Computed values

Calculations on hexagonal La5Sb3 [P63/mcm, #193] with r2SCAN+rVV10 yield a G of 32 GPa and a Young modulus of 80 GPa.
Calculations on PbDyCuSe3 [Pnma] with r²SCAN yield a G of 26 GPa and a Young modulus of 67 GPa.
With r²SCAN, we obtain for orthorhombic Y2Ti3O9 [Pmc21, #26] a G of 83 GPa and a Young modulus of 214 GPa.
With PBEsol, we obtain for hexagonal BaPt [P63/mmc, #194] a G of 20 GPa and a Young modulus of 54 GPa.
With r²SCAN, we obtain for Li2Mo3S4 [P1] a G of 38 GPa and a Young modulus of 98 GPa.
Calculations on tetragonal Ti3Ag2 [I4/mmm, #139] with r²SCAN yield a G of 39 GPa and a Young modulus of 105 GPa.
Calculations on orthorhombic La3VO6 [Cmc21, #36] with r²SCAN yield a G of 44 GPa and a Young modulus of 117 GPa.
With PBEsol, we obtain for TiTa2Nb2 [I4/mmm] a G of 32 GPa and a Young modulus of 91 GPa.
Calculations on orthorhombic Ac3InS6 [Cmc21, #36] with r2SCAN+rVV10 yield a G of 21 GPa and a Young modulus of 57 GPa.
With r²SCAN, we obtain for rhombohedral Li3Ca2 [R-3m, #166] a G of 5 GPa and a Young modulus of 14 GPa.
With r²SCAN, we obtain for Y5AuTe4 [P-1] a G of 34 GPa and a Young modulus of 84 GPa.
Calculations on Ta4BeB3 [Pmm2] with r²SCAN yield a G of 214 GPa and a Young modulus of 509 GPa.
Calculations on orthorhombic Ir3Zn [Imm2, #44] with PBEsol yield a G of 136 GPa and a Young modulus of 355 GPa.
With r2SCAN+rVV10, we obtain for orthorhombic ScTe2 [Immm, #71] a G of 29 GPa and a Young modulus of 74 GPa.
With r2SCAN+rVV10, we obtain for tetragonal NaLiTe [P4/nmm, #129] a G of 16 GPa and a Young modulus of 41 GPa.
Calculations on SrAu2 [Imma] with LDA yield a G of 24 GPa and a Young modulus of 65 GPa.
With r²SCAN, we obtain for cubic CaPb3Te4 [Pm-3m, #221] a G of 25 GPa and a Young modulus of 62 GPa.
Calculations on cubic AcIr2 [Fd-3m, #227] with r²SCAN yield a G of 61 GPa and a Young modulus of 163 GPa.
With r2SCAN+rVV10, we obtain for tetragonal CdZnPb2Sb4 [I-4, #82] a G of 18 GPa and a Young modulus of 47 GPa.
Calculations on ScNbRu2 [Fm-3m] with r2SCAN+rVV10 yield a G of 103 GPa and a Young modulus of 265 GPa.
With r²SCAN, we obtain for Mg2Sn2As3P [C2] a G of 26 GPa and a Young modulus of 68 GPa.
With r²SCAN, we obtain for Pd4S [P-421c] a G of 39 GPa and a Young modulus of 108 GPa.
With r2SCAN+rVV10, we obtain for monoclinic K2GeTe4 [P21/c, #14] a G of 7 GPa and a Young modulus of 17 GPa.
With r2SCAN+rVV10, we obtain for trigonal CaTa2O6 [P-31m, #162] a G of 58 GPa and a Young modulus of 149 GPa.